Calculated properties

With HSE06 on r2SCAN geometries, we obtain for an O atom (neighbours Zn at 1.88 Å (which has 4 O), Zn at 1.91 Å (3 O), Zn at 1.97 Å (4 O); 2.32 Å from the defect) at an O vacancy with one H 3.4 Å away (charge -1; as H on metal; the missing O was bonded to 4 Zn; the metals nearest to the vacant site are In at 1.8 Å, Zn at 1.9 Å, Zn at 1.9 Å, Zn at 2.7 Å and Zn at 3.1 Å) in amorphous indium zinc oxide with an atomic In:Zn ratio of 1:3 (remark: such values missed their lab check; a learned potential made the glass; it may ionize in a larger cell; metals trap two of the electrons, and in HSE06 such forms are almost never as stable as charge +1; the sign means little, as η is near 1) a quadrupole coupling C_Q of ¹⁷O of 5.23 MHz and a field-gradient asymmetry η of 0.87.

Calculations on an O atom (bonded to 1 Ga and 2 Zn; 3.68 Å from the defect) at an O vacancy (charge 0; the missing O was bonded to 1 Ga and 2 Zn; nearest metals Ga at 1.5 Å, Zn at 1.5 Å, Zn at 2.1 Å, Ga at 3.2 Å and Zn at 3.4 Å) in amorphous gallium zinc oxide with an atomic Ga:Zn ratio of 1:2 with r²SCAN (remark: such values missed their lab check; a learned potential made the glass; the sign means little, as η is near 1) yield a quadrupole coupling C_Q of ¹⁷O of -4.25 MHz and a field-gradient asymmetry η of 0.97.

With HSE06 on r2SCAN geometries, we obtain for an O atom (bonded to 3 In and 1 Zn; 3.31 Å from the defect) at an O vacancy with one H 2.1 Å away (charge -1; as H on metal; the missing O was bonded to 3 In; the metals nearest to the vacant site are In at 1.7 Å, In at 1.8 Å, In at 2.2 Å, In at 3.6 Å and In at 3.9 Å) in amorphous In-Zn oxide (In:Zn = 5:1) (remark: such values missed their lab check; a learned potential made the glass; the structure isn't a minimum in HSE06; metals trap two of the electrons, and in HSE06 such forms are almost never as stable as charge +1) a quadrupole coupling C_Q of ¹⁷O of -2.52 MHz.

Calculations on an O atom (bonded to 2 In and 2 Ga; 3.32 Å from the defect) at an O vacancy holding one H (charge +1; as H on metal; the missing O was bonded to 1 In, 1 Ga and 1 Zn; nearest metals Ga at 1.8 Å, In at 2.1 Å, Zn at 2.3 Å, Ga at 3.1 Å and In at 3.7 Å) in amorphous InGaZnO_x (In/Ga/Zn molar ratio 3/2/1) with r²SCAN (remark: such values missed their lab check; a learned potential made the glass) yield a quadrupole coupling C_Q of ¹⁷O of 3.11 MHz and a field-gradient asymmetry η of 0.81.

With LAK on r2SCAN geometries, we obtain for an O atom (bonded to 3 Ga at 1.86 to 2.04 Å) in amorphous gallium zinc oxide with an atomic Ga:Zn ratio of 2:1 (melt-quench model no. 7, without defects) (remark: such values missed their lab check; a learned potential made the glass) a quadrupole coupling C_Q of ¹⁷O of 5.47 MHz.

Calculations on an O atom (bonded to 1 Ga and 3 Zn; 3.98 Å from the defect) at interstitial H (charge +1; as a hydroxyl; nearest metals Zn at 2.4 Å, Ga at 2.4 Å, Zn at 2.6 Å, In at 2.7 Å and Ga at 3.3 Å) in amorphous InGaZnO_x (In/Ga/Zn molar ratio 1/1/4) with HSE06 on r2SCAN geometries (remark: such values missed their lab check; a learned potential made the glass; includes a lasting rearrangement of the glass; the sign means little, as η is near 1) yield a quadrupole coupling C_Q of ¹⁷O of 1.84 MHz.

With HSE06 on r2SCAN geometries, we obtain for an O atom (bonded to 1 In, 1 Ga and 1 Zn; 3.90 Å from the defect) at interstitial H (charge -1; as a hydroxyl; nearest metals Ga at 2.3 Å, Zn at 2.3 Å, Zn at 2.6 Å, Zn at 2.7 Å and Zn at 2.8 Å) in amorphous InGaZnO_x (In/Ga/Zn molar ratio 1/3/6) (remark: such values missed their lab check; a learned potential made the glass; metals trap two of the electrons, and in HSE06 such forms are almost never as stable as charge +1) a quadrupole coupling C_Q of ¹⁷O of 6.05 MHz.

With r2SCAN with semicore states, we obtain for an O atom (bonded to 4 In at 2.09 to 2.27 Å) in amorphous InGaZnO_x (In/Ga/Zn molar ratio 10/1/1) (melt-quench model no. 7, without defects) (remark: such values missed their lab check; a learned potential made the glass) a quadrupole coupling C_Q of ¹⁷O of 2.57 MHz.